Calculations on a rhombohedral C1 Fe3 Zn1(02-21) slab in #166 with DFT (r2SCAN) yield an E_vac − E_F of 5.07 eV.
Calculations on Ca5Ge3O11 in C2/m with hybrid DFT (HSE06) yield a theoretical VBM–CBM gap of 5.19 eV.
With r²SCAN+rVV10, we obtain for HgTiNbAsS2 in R3m a formation energy of -0.98 eV atom⁻¹.
With r²SCAN+rVV10, we obtain for triclinic Nb2 S5 Se1 in #2 a formation energy of -0.90 eV atom⁻¹.